Task: estimate the r2SCAN+rVV10 result for a K interstitial in stibnite Sb2S3 [#62] (remark: this charge state isn't settled).
Answer: nearest-neighbor K-S distance (charge state -1) 2.84 angstrom